Computed values

compound  space group  method  N(E) within ~0.2 eV of EF [states/eV per atom]  average band velocity magnitude at EF [10⁵ m/s]  spin polarization P close to the Fermi level [%]  highest spin magnetic moment among all atomic sites [Bohr magnetons]
Ni2MnSi  Fm-3m  revPBE  0.645  4.193  -25.93  3.361